| compound | case | theory | result |
|---|---|---|---|
| gas-phase conversion of SiHCl₂F to SiCl₂F₂ via protonolysis by HF with release of H₂ | - | ωB97X-D3(BJ) | Si-F distance (new bond, first product) 1.58 Å; Mayer bond order of the first product's new silicon–fluorine bond 1.19; Hirshfeld charge of Si in the first product 0.50 e; bond length d_H-H (new bond in product 2) 0.76 Å; Mayer bond order of the new H-H bond in the second product 1.00 |
| exit-channel complex of the gas-phase InF₃ + Si₂Cl₆ → In(SiCl₃)F₂ + SiCl₃F silylation | singlet state | ωB97X-D3(BJ) | Si-F bond distance (bond that forms during the reaction) 1.62 Å; Si-F Mayer bond order (bond formed by the reaction) 1.00 |